First-principles data

HSE06@PBE predicts that lanarkite (Pb$_{2}$SO$_{5}$) has a calculated minimum direct band gap of 4.502 eV.